Formula & Space group & Case & Method & Remark & Result & expt. \\
\hline
GeO2 & I-4m2 & - & DFT (r2SCAN) & - & highest zone-center phonon frequency of the computed cell 956.6 1/cm & - \\
Ga$_2$AlNAs$_2$ & I$\bar{4}$m2 & - & DFT (r2SCAN) & - & heat of formation -0.3 eV per atom & - \\
SrSe$_3$ & Pc & - & hybrid DFT (HSE06) & - & cell volume per atom 29 Å³ per atom & - \\
PtAuSn$_4$ & P4/mmm & - & PET-OMat-S (machine-learned potential) & - & G$_{VRH}$ 4.74 GPa; modulus of elasticity (Hill average) 13.91 GPa; C11 77.54 GPa; C12 72.12 GPa; C13 59.72 GPa; C33 84.57 GPa & - \\
Cs$_4$Cd$_2$SnSi & Amm2 & - & DFT (r2SCAN) & - & calculated minimum direct band gap 0.439 eV & - \\
GeCu2O4 & C2/c & +2.4% uniaxial strain along [100] & hybrid DFT (HSE06) & - & magnetization M 0.0 μB per atom & - \\
HgZn$_3$S$_4$ & P$\bar{4}$3m & - & DFT (r2SCAN) & - & wavenumber of the lowest-lying optical phonon at the Brillouin zone centre (negative if imaginary) 48.47 1/cm; direction-averaged lattice contribution to the thermal conductivity at 300 K 4.248 W/(m·K) & - \\
CaCo$_2$O$_6$ & P$\bar{3}$1m & - & MACE-MPA-0 (machine-learned potential) & doubtful: it relaxed to a cell whose proportions differ from the given one's by over 8% & C44 34.74 GPa; Voigt-Reuss-Hill Poisson ratio ν$_{VRH}$ 0.336; longitudinal sound speed in the polycrystalline material 6.017 km/s; transverse wave speed c$_T$ in a polycrystalline solid 2.989 km/s; θ$_D$ from elastic constants 443.8 K & - \\
K2MgZnF6 & Fm-3m & - & mBJ & doubtful & hole effective mass (harmonic mean over directions) 7.045 m0 & - \\
zinc-blende mercury selenide & - & biaxial ε$_∥$ = -1%, (110) plane & DFT (r2SCAN) & - & calculated density 7.929 g/cm^3; avg. NN distance r$_{NN}$ 2.670 Å; shortest Se–X distance (X in the first shell) 2.670 Å; maximum distance from Se to its first-shell neighbors 2.670 Å; strain along the (110) plane normal 1.069 % & unstrained HgSe (F-43m): density = 8.245 g/cm³ (298 K) \\
Hg$_3$Zn$_2$S$_5$ & R3m & - & DFT (r2SCAN) & without LO-TO splitting & top zone-centre optical mode 333 1/cm & - \\
Zr4Ti4SiGe3 & I4mm & - & HISS & - & cell volume per atom 18 Å³ per atom & - \\